Task: estimate the HISS result for a (11-20) slab of Sr<sub>2</sub>YSbO<sub>6</sub> (R-3) (5.9 Å film).
Answer: ionisation energy 6.82 eV

Q: What does LDA give for a Si<sub>P</sub> center in AgIn<sub>3</sub>P<sub>2</sub>Se<sub>2</sub> (P-4m2) (1 in 8)?
A: The calculated highest occupied to lowest unoccupied eigenvalue gap is 0.000 eV.